DFT results

Q: What does r²SCAN with semicore states give for an In atom (bonded to 6 O at 2.08 to 2.33 Å) in indium zinc oxide (amorphous, 5 In per 1 Zn) (defect-free, quenched sample 4) (remark: such values missed their lab check, which had only other elements; a learned potential made the glass; the sign means little, as η is near 1)?
A: The quadrupole coupling constant C_Q of ¹¹⁵In is 249 MHz.

Task: estimate the HSE06 on r²SCAN geometries result for an In atom (bonded to 5 O; 3.77 Å from the defect) at an O vacancy with one H 2.9 Å away (charge -1; as H on metal; the missing O was bonded to 3 In and 1 Zn; the metals nearest to the vacant site are In at 1.9 Å, In at 2.1 Å, Zn at 2.2 Å, In at 2.2 Å and In at 3.6 Å) in amorphous In-Ga-Zn oxide (In:Ga:Zn = 4:1:1) (remark: such values missed their lab check, which had only other elements; a learned potential made the glass; it may ionize in a larger cell; metals trap two of the electrons, and in HSE06 such forms are almost never as stable as charge +1; the sign means little, as η is near 1).
Answer: quadrupole coupling constant C_Q of ¹¹⁵In -192 MHz

Q: What does r²SCAN with semicore states give for an In atom (bonded to 6 O at 2.03 to 2.59 Å) in indium zinc oxide (amorphous, 2 In per 1 Zn) (defect-free, quenched sample 4) (remark: such values missed their lab check, which had only other elements; a learned potential made the glass)?
A: The quadrupole coupling constant C_Q of ¹¹⁵In is -360 MHz.

Q: What does HSE06 on r²SCAN geometries give for an In atom (bonded to 5 O; 3.53 Å from the defect) at an O vacancy holding one H (charge -1; as H on metal; the missing O was bonded to 2 In and 1 Zn; nearest metals In at 1.8 Å, In at 1.9 Å, Zn at 2.2 Å, Ga at 3.3 Å and Zn at 3.5 Å) in melt-quenched amorphous InGaZnO4 (quench rate 3 K/ps) (remark: such values missed their lab check, which had only other elements; a learned potential made the glass; it may ionize in a larger cell; metals trap two of the electrons, and in HSE06 such forms are almost never as stable as charge +1)?
A: The quadrupole coupling constant C_Q of ¹¹⁵In is 288 MHz.

Task: estimate the r²SCAN result for an In atom (bonded to 5 O; 3.01 Å from the defect) at an O vacancy (charge 0; the missing O was bonded to 2 In and 1 Ga; nearest metals Ga at 1.7 Å, In at 1.9 Å, In at 2.4 Å, In at 3.0 Å and Ga at 3.1 Å) in indium gallium oxide (amorphous, 2 In per 1 Ga) (remark: such values missed their lab check, which had only other elements; a learned potential made the glass; the sign means little, as η is near 1).
Answer: quadrupole coupling constant C_Q of ¹¹⁵In -210 MHz and ηQ 0.92

Task: estimate the HSE06 on r²SCAN geometries result for an In atom (bonded to 5 O and 1 H; to 6 O without the defect; 1.92 Å from the defect) at interstitial H (charge -1; as H on metal; nearest metals In at 1.9 Å, In at 1.9 Å, In at 2.8 Å, Ga at 3.0 Å and Ga at 3.1 Å) in amorphous In-Ga-Zn-O (In:Ga:Zn = 2:3:1) (remark: such values missed their lab check, which had only other elements; a learned potential made the glass; usually not the lowest form at this charge; includes a lasting rearrangement of the glass).
Answer: quadrupole coupling constant C_Q of ¹¹⁵In 264 MHz

Task: estimate the LAK on r²SCAN geometries result for an In atom (bonded to 6 O; 3.26 Å from the defect) at an O vacancy holding two H (charge 0; as two H on metals; the missing O was bonded to 4 In; nearest metals In at 2.2 Å, In at 2.3 Å, In at 2.4 Å, In at 2.8 Å and Zn at 3.0 Å) in amorphous In-Ga-Zn-O (In:Ga:Zn = 2:1:3) (remark: such values missed their lab check, which had only other elements; a learned potential made the glass).
Answer: quadrupole coupling constant C_Q of ¹¹⁵In 280 MHz

Q: What does r²SCAN give for an In atom (bonded to 6 O; 2.82 Å from the defect) at interstitial H (charge +1; as a hydroxyl; nearest metals In at 2.7 Å, In at 2.8 Å, Zn at 2.9 Å, Zn at 2.9 Å and Ga at 3.1 Å) in amorphous In-Ga-Zn-O (In:Ga:Zn = 1:1:2) (remark: such values missed their lab check, which had only other elements; a learned potential made the glass)?
A: The quadrupole coupling constant C_Q of ¹¹⁵In is 223 MHz and the ηQ is 0.60.

Q: What does LAK on r²SCAN geometries give for an In atom (bonded to 6 O; 3.55 Å from the defect) at interstitial H (charge -1; as H on metal; nearest metals In at 1.9 Å, In at 2.0 Å, In at 2.9 Å, In at 3.3 Å and In at 3.4 Å) in In2O3 in the amorphous phase (remark: such values missed their lab check, which had only other elements; a learned potential made the glass; the structure isn't a minimum in HSE06; usually not the lowest form at this charge)?
A: The quadrupole coupling constant C_Q of ¹¹⁵In is 133 MHz.

Task: estimate the LAK on r²SCAN geometries result for an In atom (bonded to 6 O; 3.71 Å from the defect) at an O vacancy holding one H (charge +1; as H on metal; the missing O was bonded to 2 In and 2 Zn; nearest metals Zn at 1.7 Å, Zn at 1.8 Å, In at 2.5 Å, In at 2.7 Å and Zn at 3.6 Å) in amorphous In-Ga-Zn oxide (In:Ga:Zn = 3:1:1) (remark: such values missed their lab check, which had only other elements; a learned potential made the glass).
Answer: quadrupole coupling constant C_Q of ¹¹⁵In 169 MHz

Q: What does LAK on r²SCAN geometries give for an In atom (bonded to 5 O at 2.03 to 2.31 Å) in amorphous In-Ga-Zn-O (In:Ga:Zn = 10:1:1) (defect-free, quenched sample 6) (remark: such values missed their lab check, which had only other elements; a learned potential made the glass)?
A: The quadrupole coupling constant C_Q of ¹¹⁵In is -160 MHz.

Task: estimate the LAK on r²SCAN geometries result for an In atom (bonded to 4 O; 3.25 Å from the defect) at an O vacancy with one H 4.0 Å away (charge -1; as H on metal; the missing O was bonded to 4 Zn; the metals nearest to the vacant site are In at 1.9 Å, Zn at 2.0 Å, Zn at 2.0 Å, Zn at 2.0 Å and In at 3.2 Å) in indium zinc oxide (amorphous, 1 In per 5 Zn) (remark: such values missed their lab check, which had only other elements; a learned potential made the glass; it may ionize in a larger cell; metals trap two of the electrons, and in HSE06 such forms are almost never as stable as charge +1).
Answer: quadrupole coupling constant C_Q of ¹¹⁵In 162 MHz